DFT results

Calculations on iridium incorporated on the cobalt sublattice (Ir_Co) in TiCoPdGa (space group F-43m) (1-in-8 replacement) with DFT (PBEsol) yield an electronic DOS in a window of about ±0.4 eV centered on the Fermi energy of 0.834 states/eV per atom, an electron spin polarization in an energy window around E_F of -6.84 %, a net spin magnetisation per cell of 3.888 μ_B and a largest on-site spin moment of 0.898 μ_B.